Relaxed structures from a DFT study of the aqueous oxidation of the Si-Si bond of Si(SiH3)F2-SiH3 (a cluster model of silicon) by HO2⁻; 3 further explicit waters, multistep oxidation

They can include metastable forms and fragments. Learned potentials proposed many of the starting structures.

An intermediate (2 F, 13 H, 5 O and 3 Si atoms, charge -1, singlet), relaxed in B3LYP-D4 in a continuum of water:
23
pbc="F F F"
F 2.4 0.569 -0.727
Si 1.102 0.532 0.419
F -0.277 0.51 1.665
Si -0.266 2.012 -0.801
Si 2.447 1.196 2.234
O -2.351 -1.108 1.639
O -1.688 -2.13 0.865
O 0.878 -1.12 0.131
O 0.239 -1.676 -2.474
O -2.369 -1.534 -1.655
H 0.26 2.384 -2.147
H -0.473 3.289 -0.057
H -1.622 1.426 -1.015
H 1.994 2.511 2.774
H 3.898 1.343 1.919
H 2.345 0.222 3.36
H -2 -1.934 -0.067
H 0.075 -1.508 0.538
H -1.639 -0.42 1.71
H -2.63 -0.599 -1.659
H 0.551 -0.948 -3.032
H 0.587 -1.474 -1.57
H -1.461 -1.542 -2.051
